Calculated properties

Compound; Space group; System; Functional; Remark; Result
clean (111) facet of Cu; -; "tricarbonyl(2,3-dimethylbutadiene)ruthenium adsorbed on a full inhibitor layer of acetic acid (bound by AcOH → C2H3O2* + ½ H2; 6.7 per nm²), less one molecule per cell,, 1.48 nm² cell, gas at 10 Pa"; transition-state theory on r2SCAN+rVV10; "not checked against measurements; the inhibitors move aside, over an unknown barrier; with estimated vibrations"; log10 θeq of the intact molecule at 250 °C, neglecting reactions -9.3
GaSb; F-43m; V_Sb at the (110) APB, charge +1; r2SCAN (VASP); not checked against measurements; ΔE_seg (site adjacent to the fault plane, nearest position, negative = segregation favored) -0.740 eV
uncovered (0001) face of ruthenium; -; "Br atom (bonded to 3 Ru of the surface; one of 2 alike) of reacted Br2 (split into 2 × Br (on Ru)), coverage 0.99 per nm²"; r2SCAN ΔSCF on r2SCAN+rVV10 geometries; "not checked against measurements; other products may be lower"; "Br 3d5/2 BE shift vs. Br bound to Br in Br2(g), with the adsorbate-free surface's work function added -3.14 eV; Br 3d5/2 BE shift due to initial-state effects (reference: Br attached to one Br in an isolated Br2 molecule, after addition of the work function of the surface without adsorbate) 0.22 eV; final-state contribution to the Br 3d5/2 core-level shift relative to Br bonded to Br in gas-phase Br2 after adding the work function of the adsorbate-free surface -3.36 eV"
Si(111), with one CH3 on each top Si atom; -; recoil ejection of H from the surface, kick along the outward normal to the H atom, which has 1 H-C bond to the surface and is outermost, 1.15 nm² cell at 0 K; r2SCAN+rVV10 on r2SCAN geometries; the same calculation in r2SCAN missed its lab check on differences between elements' cohesive energies; energy required to fully detach neutral H without re-optimisation of any atomic positions 4.64 eV
orthorhombic (oIII, Pca2_1) Hf0.25Zr0.75O2 with 4.69% of its oxygen sites left vacant without charge compensation; -; stress-free, one quasi-random Zr24Hf8O61 cell; LDA; not checked against measurements; "unit-cell edge length a 5.204 Å; cell length b 5.009 Å; cell parameter c 4.988 Å"
the reaction HfI2* → HfI* + I* on Si-terminated HfSi(210) (axes b < c < a); -; -; harmonic transition-state theory on r2SCAN+rVV10//rev-vdW-DF2; the same calculation in rev-vdW-DF2 missed its lab check on barriers; "decadic logarithm of the forward rate coefficient in s⁻¹ at 200 °C 0.8; decadic logarithm of the forward rate coefficient in s⁻¹ at 300 °C 3.0; decadic logarithm of the forward rate coefficient in s⁻¹ at 400 °C 4.5; log10(k_rev/s⁻¹) at 300 °C, per site at unit coverages 13.1"
amorphous Si3N4 film surface with NH2 and NH site densities of 4.3 and 4.3 nm⁻², respectively; -; "reaction [C4H8O]* + Ru(dmbd)(CO)3 → [C4H8O]Ru(dmbd)(CO)2* + CO (Ru(dmbd)(CO)3 = tricarbonyl(2,3-dimethylbutadiene)ruthenium) at a full inhibitor layer of butanal (bound by butanal → C4H8O*; 0.9 per nm²), 1.16 nm² cell, gas at 10 Pa"; transition-state theory on optB88-vdW//r2SCAN+rVV10; "not checked against measurements; a spectator ligand has slipped on or left its metal; its edge-sharing tetrahedra may be unusually reactive; no saddle was found; one patch of a glass that a learned potential made; the products lie above the transition state; the slab has a lower form; with estimated vibrations"; "log10 of the site-normalized net reaction rate in s⁻¹ at 150 °C, with competing channels neglected -18.6; log10 of the site-normalized net reaction rate in s⁻¹ at 250 °C, with competing channels neglected -14.9; log10 of the site-normalized net reaction rate in s⁻¹ at 350 °C, with competing channels neglected -12.4"
gaseous GeCl(NH2)2; -; name: diamidochlorogermanium; ωB97M-V//ωB97X-D3(BJ); -; "Ge 4p character of the orbital vacated on vertical ionization 31 %; N 2p character of the orbital vacated on vertical ionization 25 %; Ge 4s character of the orbital vacated on vertical ionization 22 %; Cl 3p character of the orbital vacated on vertical ionization 14 %; root-mean-square radius of the orbital emptied on vertical ionisation 1.9 Å"
baddeleyite-type HfO2; -; Y-on-Hf substitution paired with a vacant O site, charge 0, spin 1/2, on the O site with 3 Hf at a mean 2.08 Å, about C1 symmetry, nucleus: Hf with 6 O at 2.03 to 2.22 Å, with the most spin; HSE06; "hardly checked against measurements for such a metal; the orbital term is left out, and may be large; the isotropic part lacks core polarization"; "¹⁷⁷Hf A-tensor eigenvalue of smallest magnitude 156 MHz; principal component of A(¹⁷⁷Hf) with the second-largest magnitude 161 MHz; largest-magnitude principal value of the ¹⁷⁷Hf hyperfine tensor 201 MHz"
methylated amorphous SiO2 with 2.8 × 10¹⁴ Si-CH3/cm² and 1.4 × 10¹⁴ OH/cm² (SiOCH model); -; "reaction O-[C3H9Si]* + SiH2(NEt2)2 → O-SiH2(NEt2)* + [C3H9Si]NEt2 (SiH2(NEt2)2 = bis(diethylamino)silane) at a full inhibitor layer of (dimethylamino)trimethylsilane (bound by SiMe3(NMe2) + H* → SiC3H9* + C2H7N; 0.7 per nm²), 1.45 nm² cell"; rev-vdW-DF2//r2SCAN+rVV10; "not checked against measurements; an unconfirmed saddle; one patch of a glass that a learned potential made; the slab may have a lower form"; "TS energy relative to separated reactants 1.12 eV; ETS − EIS, with the adsorbed state as initial state (IS) 1.84 eV"
gaseous SiBr2I2; -; -; PBE0-D3(BJ); -; "electric dipole moment 0.31 D; E(HOMO) -7.86 eV; calculated HOMO-LUMO gap 5.59 eV; zero-point energy 12.2 kJ/mol; standard molar entropy at 298 K 404 J/(mol K)"
hydroxylated monoclinic ZrO2(-111) surface (4.5 bridging OH/nm²); -; "N atom (in C6H18N3Zr; bonded to 2 C and Zr) of the adsorbed product of the step O-H* + Zr(NMe2)4 → O-Zr(NMe2)3* + HNMe2, coverage 0.75 per nm²"; r2SCAN ΔSCF on r2SCAN+rVV10 geometries; "not checked against measurements; the product may have lower forms"; "binding-energy shift of the N 1s photoelectron peak relative to the N site bonded to 2 C and Zr in the gas-phase TDMAZ precursor -0.58 eV; N 1s initial-state CLS (vs. N bonded to 2 C and Zr in gas-phase TDMAZr) 0.30 eV; final-state (screening) part of the N 1s shift (relative to N bonded to 2 C and Zr in gaseous Zr(NMe2)4) -0.88 eV"
amorphous TiO2; -; one He atom; PBE0-D3(BJ) on r2SCAN+rVV10 geometries; "not checked against measurements; a learned potential made the glass"; solution energy E_sol at the lowest-energy site (gas-phase reference, negative = bound, median over 5 simulation cells) 0.12 eV
rock-salt TiC; Fm-3m; vacancy of Ti; RPBE; not checked against measurements; principal value of the isotropic elastic dipole tensor, P (positive = expansive) -0.7 eV
Co_i in amorphous HfO2; -; mean over cells' lowest sites; HSE06 on r2SCAN geometries; "not checked against measurements; a learned potential made the glass"; "(3+/2+) charge transition level above the VBM 1.23 eV; (2+/+) charge transition level above the VBM 3.55 eV; (+/0) charge transition level above the VBM 4.31 eV"
non-crystalline InGaZnO4; -; "Ga atom (neighbours O at 1.82, 1.85, 1.87 and 1.91 Å; nearest metal Ga at 3.04 Å; 4.22 Å from the defect) at an O vacancy (charge +1; the missing O was bonded to 1 In and 2 Ga; nearest metals Ga at 2.2 Å, In at 2.3 Å, Ga at 2.9 Å, In at 2.9 Å and Zn at 3.6 Å)"; HSE06 on r2SCAN geometries; "a learned potential made the glass; this form is never the stable one in HSE06"; "s-orbital spin population in the atom's PAW sphere 0.003 electrons; spin-up minus spin-down p occupancy of the atom's PAW sphere 0.003 electrons; on-site d spin population (PAW sphere) 0.001 electrons"
amorphous In-Ga oxide (In:Ga = 1:2); -; "Ga atom (bonded to 6 O; 2.85 Å from the defect) at interstitial H (charge -1; as H on metal; nearest metals Ga at 1.8 Å, In at 1.9 Å, In at 2.7 Å, Ga at 2.9 Å and Ga at 3.4 Å)"; r²SCAN; "such values missed their lab check; a learned potential made the glass; usually not the lowest form at this charge"; "⁷¹Ga quadrupolar coupling constant C_Q 29.2 MHz; asymmetry parameter η of the electric field gradient tensor 0.14"
B(OiPr)3 adsorbed on hydroxylated α-Al2O3(0001), with 15.3 bridging OH per nm²; -; coverage 0.73 per nm², intact; r2SCAN+rVV10; -; "shortest O-H···O hydrogen bond length, from surface H to acceptor O 2.06 Å; largest change in C-O bond length on adsorption 0.014 Å"
gaseous MgH(iPr); -; name: hydrido(isopropyl)magnesium; PBE0-D3(BJ)//ωB97X-D3(BJ); not checked against measurements; "ionisation energy (vertical) 8.00 eV; adiabatic IP 7.39 eV; adiabatic electron affinity Eea 0.29 eV; vertical electron detachment energy of the anion 0.71 eV"
CH(CH2CH3)CH2CH2CH2CH2CH2 ring adsorbed on Mo(321); -; -; r2SCAN+rVV10//rev-vdW-DF2; the same calculation in rev-vdW-DF2 missed its lab check; "binding energy to the surface (negative if bound) -1.19 eV; ΔEf [CH4(g)/H2(g) reference] 4.52 eV"
gaseous As(O)H2; -; name: dihydridooxoarsenic; CCSD(T)//ωB97X-D3(BJ); not checked against measurements; "ionisation energy (vertical) 9.93 eV; adiabatic IP 8.89 eV; vertical first electron affinity 2.06 eV; adiabatic electron affinity Eea 2.29 eV; vertical electron detachment energy of the anion 2.41 eV"
wurtzite GaN; P63mc; Ge-on-Ga substitution paired with a vacant Ga site, charge 0, spin 1, about C1 symmetry, nucleus: Ga with 4 N at 1.92 to 1.95 Å, 1.92 Å from the atom with the most spin, the higher in isotropic coupling's size of 2 such; r2SCAN on HSE06 geometries; -; "⁶⁹Ga nuclear quadrupole coupling eQV_zz/h 10.5 MHz; spin density integrated over the atom's Voronoi cell -0.005 electrons"
(Li, Ga)-codoped w-ZnO with Li on 8.33% and Ga on 8.33% of cation sites; -; stress-free, one quasi-random Zn40Li4Ga4O48 cell, uniform polarization reversal through the layered hexagonal structure; PBEsol; "the same calculation in r2SCAN+rVV10 missed its lab check; real films switch at far lower fields"; "theoretical intrinsic coercivity from the steepest slope of the polarization-reversal path, forward 15.4 MV/cm; Ec (intrinsic, max. path slope, backward) 14.3 MV/cm"
amorphous In-Ga-Zn-O (In:Ga:Zn = 2:1:1); -; 36 In atoms, defect-free, quenched sample 3; HSE06 on r2SCAN geometries; "such values missed their lab check, which had only other elements; a learned potential made the glass"; "avg. ¹¹⁵In QCC magnitude (C_Q, all sites) 212 MHz; average absolute nuclear quadrupole coupling constant (C_Q) of ¹¹⁵In for the 15 sites with 5-fold oxygen coordination 224 MHz; average absolute nuclear quadrupole coupling constant (C_Q) of ¹¹⁵In for the 20 sites with 6-fold oxygen coordination 199 MHz"